Computed values

When the band of the bend of OH bonded to two Al (the 3rd highest in wavenumber of 3 such; one mode per cell) at the reacting site before the step O-H* + HfBr4 → O-HfBr3* + HBr on hydroxylated (0001) surface of α-Al2O3 at a bridging OH coverage of 15.3 nm⁻² (in-plane cell area of 1.4 nm²) is calculated with GGA-PBEsol (remark: such values missed their lab check in r2SCAN+rVV10; less sure, as it couples to atoms that were held), the harmonic wavenumber is 736 cm⁻¹.